First-principles data

Q: What does r²SCAN give for Al5S8 (space group F-43m)?
A: The ΔEf is -1.12 eV per atom.

Task: estimate the r²SCAN result for CaAl2 (space group P63/mmc, hexagonal).
Answer: hyperbolic bandwidth 0.11 eV and interband ε2 averaged over 800–2500 nm 15